Calculated properties

formula & space group & system & functional & remark & result \\
\hline
Mg2Zn3O5 & I-4m2 & - & PET-OMAD-S+D3(BJ) (machine-learned potential) & - & bulk modulus 138 GPa \\
hexagonal VCrIr3Co3 & No. 187 & - & MACE-MPA-0 (machine-learned potential) & without LO-TO splitting & top optical phonon 258 cm⁻¹ \\
orthorhombic MgCdZnO3 & No. 44 & - & optPBE-vdW & - & calculated smallest direct gap 0.833 eV \\
orthorhombic W2CSi & No. 44 & - & DFT (LDA) & - & energy of formation 0.21 eV per atom \\
monoclinic KLi2PO3S & No. 8 & - & DFT-PBEsol & - & energy of formation -2.01 eV per atom \\
orthorhombic Pt2Cu3Ni3 & No. 69 & - & BEEF-vdW & - & energy of formation -0.06 eV per atom \\
monoclinic TlNbO4 & No. 13 & - & SevenNet-l3i5 (machine-learned potential) & - & bulk modulus 125 GPa \\
Cd2SnSiAsSb3 & P1 & - & DFT (LDA) & - & volume 29.5 Å³ per atom \\
orthorhombic SrYAuS3 & No. 63 & - & vdW-DF-cx & - & calculated smallest direct gap 1.676 eV \\
InGa6P7 & R3m & +2% biaxial strain in the (0001) plane & DFT-HSE06 & - & calculated smallest direct gap 1.799 eV; energy relative to the unstrained cell 9.710 meV/atom; mean in-plane stress, positive in tension 3.563 GPa \\
tetragonal IrRh2Pt & No. 139 & - & AM05 & - & volume 13.9 Å³ per atom \\
cubic Al3GaN4 & No. 215 & - & DFT-PBEsol & - & mean lattice thermal conductivity at 300 K 117.3 W/(m K); mean lattice thermal conductivity at 300 K with a single isotope of each element 123.1 W/(m K) \\